DFT results

Crystal  Space group  Theory  E_exf (no vdW term) [meV/Å²]
rhombohedral HfNb9C2P7SBr  R3m  r2SCAN+D4  15.9
CsTa3Ni4Sb2  P4/nmm  r2SCAN+rVV10  17.2
monoclinic HfVS4  P2/m  r2SCAN+rVV10  4.6
orthorhombic GdSI  Pmmn  r2SCAN+rVV10  1.6
rhombohedral PdSnTe3  R-3m  r2SCAN+rVV10  14.3